Task: estimate the r2SCAN+rVV10 result for single Cs atom on freestanding 1T-PtS$_{2}$ monolayer with one S vacancy in the top S layer (where it lands from below).
Answer: QTAIM charge of Cs 0.89 e, atomic moment of cesium by Hirshfeld analysis 0.00 μ_B, total magnetisation 1 μ_B, shortest cesium–sulfur distance 3.39 Å and shortest cesium–platinum distance 3.91 Å

Q: What does r2SCAN+rVV10 give for Cs single atom on freestanding 1H-MoS$_{2}$ (monolayer) with a 21.8° tilt grain boundary of 5-7 dislocation cores and Mo-Mo bonds (where it lands)?
A: The QTAIM charge of Cs is 0.89 e, the atomic moment of cesium by Hirshfeld analysis is 0.00 μ_B, the total magnetisation is 1 μ_B and the shortest cesium–sulfur distance is 3.41 Å.

Task: estimate the rev-vdW-DF2 result for one Cs atom on free-standing monolayer 1H-NbS2 with one S vacancy in the upper face (where it lands from above).
Answer: QTAIM charge of Cs 0.87 e, atomic moment of cesium by Hirshfeld analysis 0.00 μ_B, total magnetisation 0 μ_B, shortest cesium–sulfur distance 3.79 Å and shortest cesium–niobium distance 4.23 Å

Task: estimate the r2SCAN+rVV10 result for individual Cs atom on substrate-free graphene with an isolated C monovacancy (where it lands).
Answer: QTAIM charge of Cs 0.89 e, atomic moment of cesium by Hirshfeld analysis 0.01 μ_B, total magnetisation 1 μ_B and shortest cesium–carbon distance 3.07 Å

Q: What does r2SCAN+rVV10 give for one Cs atom on a perfect, vacancy-free 1T-PtSe$_{2}$ ML sheet (freestanding) (where it lands)?
A: The QTAIM charge of Cs is 0.87 e and the shortest cesium–selenium distance is 3.55 Å.